When Tl2Pt(CN)4 in P2_1/c, monoclinic is calculated with DFT-HSE06, the calculated least direct gap is 3.50 eV, the calculated band gap with spin-orbit coupling is 3.15 eV and the calculated least direct gap with spin-orbit coupling is 3.22 eV. When NiPd3 in P6_3/mmc, hexagonal is calculated with DFT-r2SCAN, the plasma frequency is 4.51 eV, the rms Fermi velocity is 3.63 ×10⁵ m/s, the resistivity times mean free path is 11.4 ×10⁻¹⁶ Ω m², the lowest plasma frequency is 3.43 eV, the highest plasma frequency is 4.96 eV and the resistivity times mean free path along best axis is 10.2 ×10⁻¹⁶ Ω m². We ran DFT-r2SCAN on Ba2Ca3Al5Si5 in P-6m2, hexagonal and found that its absorption of a small sphere in water (400 to 700 nm) is 13 μm²/μm³ and its absorption of a small sphere in water (700 to 1350 nm) is 8.6 μm²/μm³. We ran DFT-r2SCAN on La6MgZn2 in Immm and found that its volume is 32 Å³/atom. We ran DFT-r2SCAN on Rb2SrOs2O7 in I4/mmm and found that its field gradient Vzz (Rb) is 3.89 ×10²¹ V/m², its field gradient's asymmetry (Rb) is 0.00, its quadrupole coupling size (Rb) is 12.6 MHz, its highest NQR line (Rb) is 6.29 MHz, its field gradient Vzz (Sr) is 0.68 ×10²¹ V/m² and its field gradient's asymmetry (Sr) is 0.00. When CsHTe in Amm2, orthorhombic is calculated with r2SCAN+rVV10, the mean Bader basin volume (Cs) is 40.7 Å³, the mean Bader basin volume (H) is 8.8 Å³ and the mean Bader basin volume (Te) is 51.4 Å³. We ran r2SCAN+rVV10 on BaSr3Ir in Cmcm, orthorhombic and found that its width of hyperbolic range is 0.00 eV and its mean interband ε2 from 800 to 2500 nm is 22. When La5Bi2Sb2 in Cmce, orthorhombic is calculated with r2SCAN+rVV10, the plasma frequency is 1.69 eV, the rms Fermi velocity is 2.04 ×10⁵ m/s, the resistivity times mean free path is 37.7 ×10⁻¹⁶ Ω m², the lowest plasma frequency is 1.51 eV, the highest plasma frequency is 1.81 eV and the resistivity times mean free path along best axis is 33.5 ×10⁻¹⁶ Ω m².